{"compound": "thermal Ru ALD on Ru(0001) (Ru(C₆H₆)(CHD)/purge/NH₃/purge/H₂/purge)", "system": "doses: 10 Pa for 2 s then 100 Pa for 10 s then 100 Pa for 10 s, with 5 s purges, chd: 1,3-cyclohexadiene", "method": "a mean-field microkinetic model on rev-vdW-DF2 (worse than guessing on published processes)", "remark": "this model missed its lab check; the model has no sink for the precursor's carbon, so any that stays limits growth; unlimited, CVD-like growth from an endless supply of gas, with solid C favoured; not yet steady", "net Ru growth per cycle (100 °C) [atoms/nm²]": 4.5}
{"compound": "thermal ALD cycle Ru(acac)3 → Al(CH₃)₂Cl → H₂ for RuAl on the Al-terminated (100) face of RuAl", "system": "doses: 10 Pa for 2 s then 100 Pa for 10 s then 100 Pa for 10 s, with 5 s purges, acac: acetylacetonate", "method": "a mean-field microkinetic model on r²SCAN+rVV10//rev-vdW-DF2 (worse than guessing on published processes)", "remark": "this model missed its lab check; the model has no sink for the precursor's carbon, so any that stays limits growth; saturation is unsure, as dense layers rebuild the surface; the cycles deposit an excess of the co-reactant's metal, with solid Al2O3 favoured; the co-reactant alone keeps depositing its own metal", "net Ru growth per cycle (400 °C) [atoms/nm²]": 0.13}